Simulation summary

compound  symmetry  system  theory  remark  lattice thermal conductivity at 300 K (1e21 defects/cm³) [W/(m K)]
4H-SiC  P63mc  V on C's site, 4H polytype, quasi-cubic (k) C site, neutral, 3 unpaired electrons, V relaxed off the site, like an interstitial beside a vacancy, averaged over directions  PBEsol (partly with r²SCAN force constants) + T-matrix and Boltzmann transport  the same calculation in r2SCAN missed its lab check; leaves out scattering by the defect's spin or reorientation; rough, as it's largely extrapolated to long waves; from a small supercell, whose images affect the defect strongly  62.5